First-principles data

Calculations on In2Ga2N2AsSb in C2, monoclinic with HSE06 (remark: doubtful: it includes the strain energy of another functional's geometry) yield an enthalpy of formation of -0.1 eV atom⁻¹.

With r2SCAN, we obtain for Sb2CuCS2 in P3m1, trigonal an enthalpy of formation of 0.4 eV atom⁻¹.

Calculations on Ca3Ag4In2 in C2/m, monoclinic with SevenNet-l3i5 (machine-learned potential) yield an enthalpy of formation of -0.4 eV atom⁻¹.

With HSE06, we obtain for Fe6In2N in Fm-3m (remark: doubtful: it includes the strain energy of another functional's geometry) an enthalpy of formation of 0.3 eV atom⁻¹.